Calculated properties

| Crystal | Space group | System | Functional | Remark | Result |
|---|---|---|---|---|---|
| F_i defect in amorphous In-Ga-Zn oxide, cation ratio In:Ga:Zn = 2:2:1 | - | site occupied as fluoride at defect charge -1, F shared by two In cations 2.13 and 2.14 Å away, electron chemical potential at the CBM, ½F2 reference state | HSE06 (relaxed in HSE06) | a learned potential made the glass; not checked against measurements; one site in one model | formation energy (charge -1) -3.22 eV |
| methylated a-SiO2 (SiOCH model) with 2.8 Si-CH3 and 1.4 OH per nm² | - | reaction PH2(tBu) → C4H10P* + H* (by P-H scission, with the H going to the surface's O, opening one of the surface's Si-O bonds; PH2(tBu) = (tert-butyl)phosphine), surface cell area 1.45 nm², p = 10 Pa | transition-state theory on optB88-vdW//r2SCAN+rVV10 | r2SCAN+rVV10 missed its lab check on sticking probabilities; one patch of a glass that a learned potential made; the product can fall back, so it assumes a further step that takes 1 s; the slab may have a lower form; with estimated vibrations | log10 of the net rate per site in s⁻¹, ignoring competing reactions (150 °C) -32.3; log10 of the net rate per site in s⁻¹, ignoring competing reactions (250 °C) -28.9; log10 of the net rate per site in s⁻¹, ignoring competing reactions (350 °C) -26.5; log10 of the net rate per site in s⁻¹, ignoring competing reactions (450 °C) -24.8 |
| aqueous cleavage of the Si-N bond of Si(OH)3-NH2 (a cluster model of silicon nitride) by NH2OH (by its O) | - | 3 additional explicit H₂O, etchant at 1 mol L⁻¹, associative reaction path | r2SCAN-D4/SMD//B3LYP-D4 | this method missed its lab check; the change with temperature is unreliable; ωB97M-V's Si-N barriers are far below those from measured etch rates | log10 of the Eyring rate per bond in s⁻¹ (80 °C, 1 mol/L of etchant) 5.8 |
| aqueous [Fe(C3H11N2)(OH)(H2O)4]³⁺ | - | octahedral, sextet, ligand bound by 1 amine N, protonated at amine N; ligand, in any protonation state: 1,3-diaminopropane | ωB97M-V/SMD//B3LYP-D4 with 12 explicit outer waters | - | total intrinsic atomic orbital charge on the outer waters 0.66 e |
| single Sn atom on unsupported 1H-phase WSe2 monolayer with a W vacancy and three of the Se atoms bonded to it also missing, cut from the upper face | - | adsorption from the upper side, 77 sheet atoms per supercell | HSE06+rVV10 on r2SCAN+rVV10 geometries | - | highest filled level relative to the vacuum (on the atom's side) -5.16 eV; lowest empty level relative to the vacuum (on the atom's side) -4.40 eV |
| atomic hydrogen adsorbed on ruthenium (0001) with CN preadsorbed at 2.5 per nm² | - | cell cross-section 1.59 nm^2 | rev-vdW-DF2 | this method missed its lab check on clean surfaces | formation energy (against H2(g)) -0.58 eV |
| amorphous Al2O3 with 7.2 OH per nm² | - | C atom (in C2F3O2; bonded to 2 O and C) of reacted CF3COOH (split into C2F3O2 (on Al) and H (on O)), coverage 0.90 per nm² | r2SCAN on r2SCAN+rVV10 geometries | one small patch, and a learned potential made the glass; the surface is metastable, as it has a lower form; other products may be lower; less sure, as electrons probably drifted into a level that the hole pulls down | Bader charge of C (with the core hole, counting its charge) 0.61 e; adsorbate's gain of Bader electrons with the core hole (which overstates the charge transfer) 0.24 |
| amorphous MoO3 with 4.1 OH/nm² (model of the native oxide on Mo) | - | (cyclopentadienyl)tris(dimethylamido)hafnium adsorbed, simulation cell cross-section 1.46 nm² | transition-state theory on HSE06-D3(BJ)//r2SCAN+rVV10 | not checked against measurements; an electron probably moves on adsorption; its electronic state is in doubt; one patch of a glass that a learned potential made | Arrhenius activation energy of molecular desorption (250 °C) 1.37 eV; log10 of the rate constant of molecular desorption in s⁻¹ (150 °C) 4.5; log10 of the rate constant of molecular desorption in s⁻¹ (250 °C) 7.6; log10 of the rate constant of molecular desorption in s⁻¹ (350 °C) 9.7; log10 of the rate constant of molecular desorption in s⁻¹ (450 °C) 11.2 |
| one ruthenium atom on an unsupported, defect-free monolayer of 1T-TiS2 | - | where the adatom comes to rest | r2SCAN+rVV10 | - | Bader charge of Ru 0.35 e; Hirshfeld moment of Ru 1.40 μB; net spin moment 2 μB; shortest Ru-S distance 2.25 Å; shortest Ru-Ti distance 2.77 Å |
| SiI3CH3* → CH3* + SiI3* on Si-terminated tetragonal MoSi2(112) | - | - | harmonic transition-state theory on RPBE//rev-vdW-DF2 | the surface itself rearranges; only an estimate, as no saddle converged; further bonds break past the saddle | log10 of the backward rate constant in s⁻¹ (300 °C, per site at unit coverages) -4.3; log10 of the reaction probability per collision from the gas (300 °C) -13.7 |
| Mo_i in CDO (SiCOH), CH3/Si = 2/3 | - | q = +2, E_F = E_g/2 above the VBM, average of the lowest-energy sites of all cells | DFT (r2SCAN) | not checked against measurements; the glass is a bond-switching model | solution energy (against bulk Mo) 5.72 eV; solution energy (against a free Mo atom) 0.11 eV |
| H_i defect in amorphous In-Ga-Zn oxide, cation ratio In:Ga:Zn = 1:1:4 | - | N = 156 atoms, sample 5 | HISS | a learned potential made the glass; not checked against measurements | transition level below conduction band (+1/-1, between each charge's most stable site, counting only the hydride at -1) -0.48 eV; transition level below conduction band (+1/-1, between each charge's most stable site) -0.30 eV |
| surface step MoH* + H* → Mo* + H2* on the Mo(110) surface | - | - | RPBE//rev-vdW-DF2 | this method puts whole depositions too far uphill | reaction energy (each species adsorbed separately) 0.79 eV |
| bare TiSi2 (001) substrate (C54 phase) | - | Mo atom (in F4Mo; bonded to 4 F, and to 2 Si of the surface) of reacted MoF6 (split into F4Mo (on Si and Ti) and 2 × F (on Ti)), adsorbed at an areal density of 0.64/nm² | PBEsol ΔSCF on r2SCAN+rVV10 geometries | not checked against measurements; the thin slab distorts; the surface is metastable, as it has a lower form; other products may be lower; less sure for a transition metal in a compound | core-level Mo 3d5/2 binding-energy shift (relative to Mo bonded to 6 F in gaseous MoF6, after adding the adsorbate-free surface's work function) -10.06 eV |
| reaction HF + Sb(OH)2(OSb(OH)2) → SbF(OH)2 + Sb(OH)3 in aqueous solution | - | 1 M in pure H2O, no dissociation, no explicit solvent waters | ωB97M-V/SMD//B3LYP-D4 | checked against only a few measurements; the continuum hydrates HF too weakly | Gibbs energy of reaction at 25 °C -41.8 kJ/mol; electronic energy of reaction -21.4 kJ/mol |
| RuSi | Pm-3m, #221 | free-standing (111) slab, 0.42 nm thick,, 5 atomic planes thick, silicon outermost on each side | DFT (r2SCAN) | - | relaxed interlayer spacing (layers 1 and 2 from the top) 0.780 Å; relaxed interlayer spacing (layers 2 and 3 from the top) 0.807 Å; relaxed interlayer spacing (layers 3 and 4 from the top) 0.807 Å |
| monoclinic (P21/c) ZrO2 with Gd on 6.25% of the cation sites, Ga on 6.25% of the cation sites and compensating vacancies on 3.12% of the O sites | - | stress-free, one quasi-random Zr28Gd2Ga2O62 cell | r2SCAN+rVV10 | - | effective coordination number of Gd 6.8; mean bond length of Gd 2.311 Å; effective coordination number of Zr 6.5; mean bond length of Zr 2.134 Å; effective coordination number of Ga 4.6; mean bond length of Ga 1.957 Å |
| Cl substituting for Ni at the Σ9 (221)[1-10] symmetric tilt grain boundary in CsCl-type NiAl | - | 1.35 solute atoms per nm² | r2SCAN + Landauer transport | this method missed its lab check on pure metals' clean boundaries; a lower structure may exist; may not be converged | specific resistance added to the clean boundary's 0.090 fΩ m²; specific resistance 1.21 fΩ m²; mean electron reflection probability 56.1 %; Landauer conductance per area 0.4650 ×10¹⁵ S/m² |
| the reaction Al(C2H5)(Cp)* → Al(Cp)* + C2H5* on Al-terminated γ-TiAl(110) | - | - | r2SCAN+rVV10//rev-vdW-DF2 | this method puts whole depositions too far uphill; the slab's lower magnetic state isn't used | reaction energy (each species adsorbed separately) -0.03 eV |
| wurtzite AlN with Lu on 33.3% of the cation sites | - | (0001) film at +1% biaxial strain, one quasi-random Al32Lu16N48 cell, lowest unconstrained path found for polarization reversal in 48 formula units | DFT-LDA | not checked against measurements | switching barrier 50.3 meV per formula unit |
| reaction TeOF4(g) + e⁻ → TeF4⁺(g) + O⁻(g) + e⁻ | - | - | ωB97M-V//ωB97X-D3(BJ) | not checked against measurements; unsure, as CCSD(T) disagrees | thermochemical threshold energy at 0 K 12.36 eV |
| rearranged form of fluorinated monoclinic HfO2(-111), with F, after replacing 0.8 O per nm² by 2 F each | - | reaction O(surface) + F2(g) → 2 F(surface) + 1/2 O2(g), 1.31 nm² cell | rev-vdW-DF2//r2SCAN+rVV10 | not checked against measurements; a rebuilt layer, which a real surface needn't reach | mean reaction energy (from zero up to this coverage) -4.11 eV |
| fluorinated MgO(111), with 13.1 bridging F per nm² | - | surface O atom (bonded to 6 Mg; 2.2 Å below the surface's top heavy atom; one of 12 alike) | PBEsol ΔSCF on r2SCAN+rVV10 geometries | its lab check passed, but had no case like this | core-level O 1s binding energy (from the vacuum level, calibrated to one measured line) 536.72 eV |
| gaseous SnCl4(PH3)⁻ | - | doublet, anion of: tetrachloro(phosphine)tin | ωB97X-D3(BJ) | - | highest Hirshfeld spin population on one Cl atom 0.21; Hirshfeld spin population on the phosphine ligand 0.04 |